Crystal	Symmetry	Case	Theory	Mean distance to the nearest neighbour [Å]	Distance between the film's outermost nuclei [Å]	Shortest distance between two atoms [Å]
ordered W0.5Mo0.5(010) surface	Cmmm	9.0 Å thin film	PBE	2.682	6.584	2.678
SbVTe4(100) surface	Pmn21	7.2 Å thin film	PBEsol	2.614	8.687	2.423